Calculations on HgZn7S6Te2 [P3m1, no. 156] ((0001)-plane biaxial strain: +2%) with DFT (r2SCAN) yield an ε⊥ (normal to the (0001) plane) of -1.188 %.
With DFT (r2SCAN), we obtain for hexagonal zinc metatitanate ((0001)-plane biaxial strain: +2.4%) an ε⊥ (normal to the (0001) plane) of -1.908 %.
Calculations on ordered Sn0.25Si0.25Ge0.5 [R3m, no. 160] ((0001)-plane biaxial strain: +1.5%) with DFT (PBEsol) yield an ε⊥ (normal to the (0001) plane) of -0.657 %.
Calculations on Ca3Sb2S4Te2 [R-3m, no. 166] ((0001)-plane biaxial strain: -0.75%) with r²SCAN+D3(BJ) yield an ε⊥ (normal to the (0001) plane) of 0.623 %.
With DFT (r2SCAN), we obtain for Sc2ZnAl3 [R-3m, no. 166] ((0001)-plane biaxial strain: +0.75%) an ε⊥ (normal to the (0001) plane) of -0.308 %.
With DFT (r2SCAN), we obtain for Ga7N2P2As3 [R3m, no. 160] ((0001)-plane biaxial strain: +1.5%) an ε⊥ (normal to the (0001) plane) of -0.673 %.
Calculations on Mo2CrS2Se4 [P3m1] (-2% biaxial strain in the (0001) plane) with r²SCAN+rVV10 (remark: not the ground state; doubtful) yield an ε⊥ (normal to the (0001) plane) of 1.036 %.
With hybrid DFT (HSE06), we obtain for ordered Ba0.5Ca0.5S [R-3m, no. 166] ((0001)-plane biaxial strain: +0.8%) an ε⊥ (normal to the (0001) plane) of -0.611 %.
Calculations on Al5P2AsSb2 [R3m, no. 160] ((0001)-plane biaxial strain: -3%) with DFT (r2SCAN) yield an ε⊥ (normal to the (0001) plane) of 1.526 %.
With DFT (r2SCAN), we obtain for TaNb5S6 [P-31m] (+1% biaxial strain in the (0001) plane) an ε⊥ (normal to the (0001) plane) of -0.756 %.
With r²SCAN+D3(BJ), we obtain for W2Mo2S7Se [P3m1, no. 156] ((0001)-plane biaxial strain: +1.5%) an ε⊥ (normal to the (0001) plane) of -0.555 %.
Calculations on In2AlAsSb2 [P3m1, no. 156] ((0001)-plane biaxial strain: +2%) with DFT (r2SCAN) yield an ε⊥ (normal to the (0001) plane) of -1.079 %.
With DFT (PBEsol), we obtain for ordered Mg0.5Zn0.5O [R3m, no. 160] ((0001)-plane biaxial strain: -0.5%) an ε⊥ (normal to the (0001) plane) of 0.374 %.
Calculations on GaAl2PSb2 [P3m1] (+3.6% biaxial strain in the (0001) plane) with DFT (r2SCAN) yield an ε⊥ (normal to the (0001) plane) of -1.734 %.
With DFT (r2SCAN), we obtain for Pb3SnSe4 [R-3m, no. 166] ((0001)-plane biaxial strain: -1%) an ε⊥ (normal to the (0001) plane) of 1.022 %.
Calculations on GeSn6C [P3m1, no. 156] ((0001)-plane biaxial strain: +2.4%) with DFT (r2SCAN) yield an ε⊥ (normal to the (0001) plane) of -1.104 %.